Calculated properties

Calculations on Ru at the Σ11 (113)[1-10] symmetric tilt grain boundary in bcc Mo (most stable site, one solute atom per 0.99 nm²) with DFT (r2SCAN) yield a closest Ru-Mo separation at the solute atom of 2.45 Å, an atoms-in-molecules (AIM) charge of the Ru solute atom of -1.00 e and a Voronoi polyhedral volume of the Ru solute atom of 14.6 Å3.